DFT results

Crystal	Case	Method	Remark	Result
unsupported (011) nanosheet comprising 8 cationic layers of orthorhombic Pca21-HfO2	polar axis along c, 1 HCl adsorbed on each surface per 37 Å² cell	one-shot HSE06 on r2SCAN+rVV10 orbitals and geometries	this method missed its lab check; it may have no barrier to the lower form; sensitive to the arrangement of H; only metastable; the k-mesh can miss a band edge	ionisation potential from the bulk valence band maximum at the positively polarised face 7.97 eV; ionisation energy I from bulk E_v at the surface with negative bound charge 10.29 eV
a free-standing (-101) film of 8 cation layers cut from monoclinic (P21/c) ZrO2	with 1 HF taken up on each face per 35 Å² cell	r2SCAN+rVV10	not checked against measurements; sensitive to the arrangement of H; the k-mesh can miss a band edge	ionization energy averaged over both surfaces 7.63 eV; E_ea averaged over the two sides 3.35 eV; theoretical bandgap energy (counting any surface states) 4.3 eV
a free-standing (001) film of 6 cation layers cut from monoclinic (P21/c) Hf0.5Zr0.5O2	Hf and Zr in alternate planes, with 2 H2O taken up on each face per 27 Å² cell	r2SCAN+rVV10	not checked against measurements; sensitive to the arrangement of H; the k-mesh can miss a band edge	IE (higher-E_vac face) 6.52 eV; IP (surface with the lower vacuum level) 6.27 eV; depth of the conduction band minimum below the higher of the two surface vacuum levels 2.15 eV; E_vac − E_CBM on the side where the vacuum level is lower 1.90 eV; theoretical bandgap energy (counting any surface states) 4.4 eV